DFT results

Within PBE, silicon(IV) oxide (space group Pna2_1) is found to have a calculated energy band gap of 5.61 eV. Measurements on SiO2 (amorphous) find a band gap of 8.8 eV (photoconductivity threshold taken as the gap).
GaAlSb2 (space group P-4m2) was studied in PBE, where its Debye temperature from elastic constants equals 264.0 K.